Simulation summary

At the HSE06 level, a Si dangling bond (backed by two Si and one Ge, a centre of the Pb family) with Al in place of the Si near the interface of SiO2 on Si0.75Ge0.25(001) strained to Si (0.9 Å into the Si0.75Ge0.25 from interface 1) (remark: one site in one model; a hybrid's energy for a metal is a doubtful reference; not checked against measurements) shows a passivation reaction energy (negative if exothermic) exchanging atoms with fcc Al and Si (Fermi level at mid-gap of Si0.75Ge0.25) of -0.07 eV.